Within PBEsol at r2SCAN's lattice, the carbon–nitrogen complex (C_Si–N_i) in Si-I (charge -1, Cs symmetry, local vibrational mode: the highest of 5, an asymmetric Si-N-Si stretch) is found to have a harmonic mode frequency ω (64-site supercell, Brillouin zone sampled at one point) of 1203 cm⁻¹.